Q: What does LAK give for Mg7Be7Al3Si16P31 (P1)?
A: The calculated VBM–CBM gap is 0.0 eV.

Q: What does r2SCAN give for the (100) CsAlGeO4 surface (Pma2) (remark: may be polar)?
A: The γ_surf is 1.3 J/m².

Q: What does r2SCAN give for Ag2Hg2PdF18 (P-3)?
A: The volumetric mass density is 5.39 g/cc, the E_hull (compound itself excluded from the hull) is 17 meV per atom and the atomization energy per atom is 2.31 eV atom⁻¹.

Task: estimate the r2SCAN result for MgCo4ZnB4 (P2/c).
Answer: volumetric mass density 6.41 g/cc, E_hull (compound itself excluded from the hull) 81 meV per atom, atomization energy per atom 4.86 eV atom⁻¹ and Fermi-level density of states 0.31 per eV per atom

Task: estimate the HSE06+D3 result for GeSi5 (Cmc21).
Answer: ΔE_f 0.0 eV atom⁻¹

Q: What does r2SCAN give for KReN2 (P63/mmc)?
A: The total magnetic moment per atom is 0.0 μB per atom.

Task: estimate the r2SCAN result for a neutral Si vacancy in SiC (R-3m) (Si-rich).
Answer: defect formation enthalpy ΔH_f 5.5 eV

Task: estimate the r2SCAN result for Ba3ScSb3 (Cmce).
Answer: r2SCAN electronic dielectric constant 8.30